Mn substituting for Ni at the coincidence interface of Si-terminated NiSi2(111) with O-terminated α-quartz SiO2(0001) (substituting on the most open Ni site, one solute atom per 0.88 nm², matched at 7:4 surface cells, rotated by 19.1°, SiO2 strained by 2.4% and 2.4%) was studied in r²SCAN (remark: not checked against measurements; an idealized interface, with no sites tried inside the SiO2; the partner has distorted), where its solute segregation energy, referenced to a substitutional site in bulk NiSi2 (negative values favour segregation) equals 1.15 eV.

the aqueous cleavage of the Si-N bond of SiF3-N(SiH3)2 (a cluster model of silicon nitride) by F⁻ (1 further explicit water, etchant at 1 mol/L, associative path) was studied in ωB97M-V/SMD//B3LYP-D4 (remark: this method missed its lab check; with so few waters the separated reactants lie too high, so the etchant seems too reactive), where its free energy of the Si–N bond-breaking transition state TS4 relative to the isolated reactants at 25 °C equals -68.9 kJ mol⁻¹ and its G(product complex) − G(separated reactants) at 25 °C equals -92.2 kJ mol⁻¹.

Within r²SCAN+rVV10, the reaction Ge-S + NH3 → Ge-NH2 + H-S of one molecule with one Ge-S bond in amorphous GeS2 (at one 2.23 Å bond picked as typical, with the attacked Ge bonded to 4 S, and the leaving S to 2 Ge at an angle of 109° to the bond) (remark: a learned potential made the glass; a higher saddle may lie on the way) is found to have a change in zero-point energy from the isolated gas molecule and empty glass to the transition state of -0.02 eV.

A freestanding 0.66 nm thick membrane with (100) surface orientation, made of tantalum mononitride in #225 (3-layer slab at 300 K, current in the [011] direction) was studied in PBEsol + non-self-consistent spin-orbit coupling on rescaled r²SCAN geometries (remark: not checked against measurements), where its ballistic Landauer conductance per unit width at μ − E_F = -0.2 eV equals 13.1 G₀/nm, its ballistic Landauer conductance per unit width at μ − E_F = -0.1 eV equals 13.5 G₀/nm, its ballistic Landauer conductance per unit width at μ − E_F = +0.1 eV equals 13.8 G₀/nm and its ballistic Landauer conductance per unit width at μ − E_F = +0.2 eV equals 13.5 G₀/nm.

Within transition-state theory on PBEsol, a single Pd adatom at a close-packed step of Rh(100) (remark: the same calculation in r2SCAN+rVV10 missed its lab check on barriers) is found to have a jump rate per path over the step edge to the lower terrace at 25 °C of 9.8e-08 s⁻¹, a jump rate per path over the step edge to the lower terrace at 100 °C of 0.00081 s⁻¹, a jump rate per path over the step edge to the lower terrace at 250 °C of 24 s⁻¹ and a jump rate per path over the step edge to the lower terrace at 400 °C of 7100 s⁻¹.

the reaction Ni(PF3)4* → Ni(PF3)3* + PF3* on Al/Ni-terminated NiAl(110) precovered with 12.2 Al per nm² (1.64 nm² cell) was studied in harmonic transition-state theory on optB88-vdW//rev-vdW-DF2 (remark: the same calculation in rev-vdW-DF2 missed its lab check on clean surfaces' barriers; may be too fast, as any rise to the separated fragments isn't counted), where its log10 of the fraction of gas-phase collisions with the surface that lead to reaction at 300 °C equals -6.8.

Within r²SCAN ΔSCF on r²SCAN+rVV10 geometries, a surface Co atom (bonded to H and 9 Co, and to Si of the adsorbate; 0.1 Å above the adsorbate-free surface's top heavy atom; one of 6 alike) beside intact adsorbed trisilylamine on pristine cobalt (0001) substrate (adsorbed at an areal density of 1.19/nm²) (remark: its lab check passed, but had no case like this; at best metastable, as a reacted form is lower; about the mean of a spin-split line) is found to have a Co 2p3/2 core-level shift with respect to the substrate line of 0.03 eV, a Co 2p3/2 CLS in the initial-state approximation, relative to the substrate peak of -0.14 eV and a Co 2p3/2 core-level shift from the substrate line (final-state part only) of 0.17 eV.

Within r²SCAN, Zn/Hf co-substituted wurtzite AlN with cation-site fractions of 8.33% Zn and 8.33% Hf (uniform switching path through layered-hexagonal, (0001) film, ε_biax = -2%, one quasirandom Al40Zn4Hf4N48 cell) (remark: the same calculation in r2SCAN+rVV10 missed its lab check; real films switch at far lower fields) is found to have an intrinsic coercive field for forward switching, from the steepest slope of the energy path of 41.2 MV/cm and an E_c,int from the path's maximum slope, backward direction of 40.9 MV/cm.

Within ωB97X-D3(BJ) (ωB97X-V for some structures), the gas-phase oxygen atom transfer reaction Co(CH2CHCH2)(CO)2 + N2O → CoO(CH2CHCH2)(CO)2 + N2 (remark: spin-contaminated) is found to have a singlet TS entropy relative to isolated reactants (T = 298 K, p = 1 bar) of -133.9 J/(mol K) and a ZPE contribution to ΔH‡ relative to the separated reactants on the singlet surface of -9.8 kJ mol⁻¹.

Fe at an interstitial site in monoclinic hafnia in #14 (N↑ − N↓ equivalent to 4 μB at q = +2 and 3 μB at q = +1) was studied in r²SCAN (remark: the spin is unsure; a lower electronic state was found; the host also self-traps holes; such energies were too low in their lab check), where its vertical transition energy for radiative hole capture, initial charge state +1 equals 1.67 eV and its vertical photoionization energy for hole emission from charge state +2 equals 3.41 eV.

Within r²SCAN+rVV10, the etch step (*Ge)GeF3 + HF(g) → *GeH + GeF4(g) (HF breaking the last Ge-Ge back bond; once the site has reacted with 2 F2) on F-Ge(110) surface with each top Ge atom singly terminated (A_cell = 1.36 nm²) is found to have an outward dipole moment of the cell at the TS relative to the unreacted surface of -0.02 e Å, a Hirshfeld partial charge on the reacting fluorine in the transition state of -0.09 e and a Hirshfeld partial charge on the reacting hydrogen in the transition state of 0.04 e.

Within GGA-PBEsol, the band of the Si-O stretch of OH bonded to Si (mixed with the motion of the slab's own bonds; bend of OH bonded to Si; 2 modes per cell) at the reacting site before the step O-SiMe3* + InMe3 → O-InMe2* + SiMe4 (earlier: SiMe3(NMe2) binds at O-H and loses NMe2 as HNMe2) on α-cristobalite SiO2(101) with 4.9 single silanols per nm² (1.6 nm² cell) (remark: such values missed their lab check in r2SCAN+rVV10) is found to have an intensity-weighted mean harmonic frequency of 954 cm⁻¹.

The recoil ejection of H from the surface of Si0.5Ge0.5(100)-(2×1):H surface (initially one H per dimer atom) with HF added at a coverage of 1.6 nm⁻² (one trajectory with 3.326 eV imparted along the outward normal to the topmost atom, H, held to the surface by 1 H-Ge bond, 1.22 nm² surface cell at 0 K) was studied in r²SCAN molecular dynamics, where its local magnetic moment in the atomic spheres of the H at 2.26 fs equals 0.00 μ_B, its local magnetic moment in the atomic spheres of the H at 5.24 fs equals 0.00 μ_B, its local magnetic moment in the atomic spheres of the H at 9.7 fs equals 0.32 μ_B and its local magnetic moment in the atomic spheres of the H at 16.01 fs equals 0.36 μ_B.

Within r²SCAN+rVV10//rev-vdW-DF2, NbF5* dissociation into NbF4* and F* on Si-terminated NbSi2(10-12) with 7.8 preadsorbed Cl atoms per nm² (slab cell with a surface area of 1.53 nm²) (remark: the same calculation in rev-vdW-DF2 missed its lab check on clean surfaces' barriers; the layer has a lower arrangement that the search missed; the surface itself rearranges; counts from the reactant's rearranged layer; it binds differently on the clean surface) is found to have a transition-state destabilization relative to the clean surface, both energies referenced to the gas (positive = less stable) of 0.65 eV.

Within binary-encounter-Bethe (BEB) theory on G0W0 levels//ωB97X-D3(BJ), gaseous Bi(SH)2 (name: bis(sulfanyl)bismuth) (remark: not checked against measurements) is found to have a total electron-impact ionization cross section Q_ion(8 eV) of 0.0449 Å², a total electron-impact ionization cross section Q_ion(10 eV) of 0.557 Å², a total electron-impact ionization cross section Q_ion(12 eV) of 2.03 Å², a total electron-impact ionization cross section Q_ion(15 eV) of 4.54 Å², a total electron-impact ionization cross section Q_ion(20 eV) of 8.03 Å² and a total electron-impact ionization cross section Q_ion(30 eV) of 12.1 Å².

Within r²SCAN with a full core hole, an O atom (neighbours Zn at 1.87 Å (which has 3 O), Zn at 1.99 Å (4 O), Zn at 2.00 Å (4 O), Zn at 2.03 Å (4 O); 2.8 Å from the defect) at an O vacancy (charge +2; the missing O was bonded to 1 In and 3 Zn; nearest metals Zn at 1.6 Å, Zn at 2.2 Å, Zn at 2.2 Å, In at 3.2 Å and In at 3.3 Å) in amorphous In-Zn oxide (In:Zn = 1:2) (remark: such values missed their lab check; a learned potential made the glass; includes a lasting rearrangement of the glass) is found to have an O K-edge absorption onset shift relative to the same atom without the defect of -0.09 eV and an O K-edge absorption centroid shift relative to the same atom without the defect of 0.02 eV.